First-principles data

HSE06 run on RbNaSe(100) in P4/nmm, 4.8 Å film finished: surface energy σ = 0.3 J/m²
SevenNet-l3i5 (machine-learned potential) run on Ta6WMo in I4/mmm, (100) surface, 4.6 Å film finished: surface energy σ = 1.9 J/m²
r2SCAN run on SrRhGe₃(100) in I4mm, 4.4 Å film finished: surface energy σ = 0.9 J/m²
r2SCAN run on NiAl2 in C2/m, (100) surface, 6.4 Å film finished: surface energy σ = 1.1 J/m²
PBEsol run on HfIrCoAl(110) in F4̄3m, 4.3 Å film finished: surface energy σ = 2.0 J/m²
PET-OMat-S (machine-learned potential) run on Ta₄Nb₅(101̄0) in P3̄m1, 4.0 Å film finished: surface energy σ = 2.3 J/m²
EAM (force field) run on PtNi₆(112̄0) in R3̄m, 3.8 Å film finished: surface energy σ = 2.2 J/m²
HSE06 run on Pt₂Zn₄AlSi(112̄0) in P6̄m2, 4.2 Å film (remark: doubtful: it includes the strain energy of another functional's geometry) finished: surface energy σ = 1.3 J/m²
HSE06 run on BaIr₂In₅(010) in Immm, 11.8 Å film (remark: doubtful: it includes the strain energy of another functional's geometry) finished: surface energy σ = 0.8 J/m²
PBEsol run on NbIr₄Al₅(110) in P4/mmm, 4.2 Å film finished: surface energy σ = 2.2 J/m²
r2SCAN run on Tl₂ReCl₂Br₄(110) in C2/m, 5.7 Å film (remark: not the ground state) finished: surface energy σ = 0.1 J/m²
PBEsol run on BaRh2In in R-3m, (11-20) surface, 6.9 Å film finished: surface energy σ = 1.1 J/m²
PBEsol run on Zr₈Au(100) in I4/mmm, 14.3 Å film finished: surface energy σ = 1.9 J/m²
PET-OMAD-S (machine-learned potential) run on Ca₃Ag₂(100) in P4/mbm, 16.0 Å film finished: surface energy σ = 0.7 J/m²
PBEsol run on Co₄ZnAl₅(110) in P4/mmm, 8.0 Å film finished: surface energy σ = 2.0 J/m²
PET-OMat-S (machine-learned potential) run on Mg₆Y₂Zr(101̄0) in P6/mmm, 7.7 Å film finished: surface energy σ = 0.8 J/m²
PBEsol run on BaNi2Si in Pmmn, (100) surface, 8.0 Å film finished: surface energy σ = 1.2 J/m²
MACE-MPA-0 (machine-learned potential) run on Ag₂Cu₃Al₈(110) in Cmmm, 20.5 Å film finished: surface energy σ = 0.9 J/m²
LDA run on Mg₃HfTi₂N₆(010) in C2/m, 13.8 Å film (remark: doubtful: it includes the strain energy of another functional's geometry) finished: surface energy σ = 2.7 J/m²
PBEsol run on TaNb3C2 in Pmn21, (100) surface, 4.6 Å film finished: surface energy σ = 3.4 J/m²
PET-MAD-S 1.6 (machine-learned potential) run on titanium digermanide(0001) in P6₂22, 11.3 Å film finished: surface energy σ = 1.5 J/m²
PET-OMAD-S (machine-learned potential) run on V₃Zn₃Al(0001) in P6₃/m, 10.9 Å film finished: surface energy σ = 1.8 J/m²
BEEF-vdW run on La₃Au₂Si₄(010) in C2/m, 8.5 Å film (remark: doubtful: it includes the strain energy of another functional's geometry) finished: surface energy σ = 1.1 J/m²
r2SCAN run on VPt₄Pd₂(100) in C2/m, 8.6 Å film finished: surface energy σ = 2.1 J/m²